Q: What does r²SCAN give for Sc4O3N (Pm-3m) (spin-orbit: if heavy)?
A: The logarithmic mean energy of the phonons that couple in r2SCAN, with any correction for spin-orbit coupling is 35.4 meV, the London penetration depth without defects in r2SCAN, with any correction for spin-orbit coupling is 38 nm, the coherence length without defects in r2SCAN, with any correction for spin-orbit coupling is 139 nm, the spread of the superconducting gap over the Fermi surface in r2SCAN, with any correction for spin-orbit coupling is 50 %, the product of λ and the phonons' mean square energy in r2SCAN, with any correction for spin-orbit coupling is 861 meV² and the thermodynamic critical field at 0 K is 48 mT.

Task: estimate the Boltzmann equation in PET-MAD, on a structure that the potential relaxed and DFT didn't result for NaB5C (P4mm) (temperature: 300).
Answer: mean lattice thermal conductivity at 300 K by the Boltzmann equation in a learned potential 16.03 W/(m K), lattice thermal conductivity in its best direction at 300 K by the Boltzmann equation in a learned potential 17.28 W/(m K), lattice thermal conductivity in its worst direction at 300 K by the Boltzmann equation in a learned potential 15.41 W/(m K), ratio of the best direction's lattice thermal conductivity to the worst's at 300 K by the Boltzmann equation in a learned potential 1.12, mean lattice thermal conductivity with one isotope of each element at 300 K by the Boltzmann equation in a learned potential 17.75 W/(m K) and mean width of the phonons, as a share of their frequency, at 300 K by the Boltzmann equation in a learned potential 4.73 %

Q: What does r²SCAN give for CsCuScTe3 (Cmcm)?
A: The ratio of the second-greatest to the greatest of the three principal plasma energies is 0.84, the share of sunlight that a flat surface absorbs is 69 %, the plasmonic quality −ε1/ε2 at 1550 nm is 0.86, the reflectance at 1550 nm is 59 % and the contrast of the reflectance between polarisations at 1550 nm is 56 points.

Task: estimate the r²SCAN result for Ba4LaO4 (I4/m).
Answer: volume 23.3 Å³ per atom